Computed values

Q: What does RPBE give for a 6-atom Au cluster on bare cubic TaN(100), distorted (lowest form found, unreacted with the surface) (remark: the same calculation in r2SCAN+rVV10 missed its lab check; the thin slab's layers came apart, and that gain counts as binding; a cluster reacted with the surface in this method; a soft, vacancy-free slab, unlike the real crystal)?
A: The energy released per atom when isolated adatoms aggregate into the cluster (positive if exothermic) is 0.23 eV, the E/atom above the bulk metal is -0.11 eV, the Eb = (E_slab + n E_atom − E_cluster/slab)/n is 2.56 eV and the energy cost of dividing into two surface-bound clusters with 3 and 3 atoms is 0.91 eV.

Q: What does r²SCAN+rVV10 give for the 8-formula-unit SrTiO3 perovskite supercell with 3 Hf substituted for Ti (one quasirandom arrangement, vanishing stress tensor, sp. gr. P1) (remark: not checked against measurements)?
A: The average Sr bond length is 2.723 Å, the minimum bond length around Sr is 2.494 Å, the effective number of nearest neighbors around Sr is 10.1, the Δr_max(Sr) from the ideal site is 0.15 Å, the average Hf bond length is 2.057 Å and the minimum bond length around Hf is 2.026 Å.

Q: What does LAK + a wind-force scattering model give for the vacancy-mediated Zr self-diffusion jump in orthorhombic Zr-Al compound ZrAl (Cmcm) (hop length 4.08 Å, hop vector (0, 0.32, 0.5) in units of the lattice vectors a, b, c) (remark: the same calculation in r2SCAN missed its lab check; its sign is often wrong in transition metals)?
A: The wind effective charge–resistivity product K for current along the hop direction (negative if the atom is pushed with the electrons) is -230 μΩ·cm.

Task: estimate the r²SCAN + T-matrix and Boltzmann transport result for Ge_Zn in rhombohedral IGZO (R3m) (ordered cell, q = +2, no phonon-electron scattering, isotropic average) (remark: this method missed its lab check on dopants that give free carriers; the defect's scattering is probably a little low; the real, disordered material conducts heat much less well).
Answer: defect concentration at which κ_latt(300 K) is 10% below its defect-free value 5.5e+19 cm^-3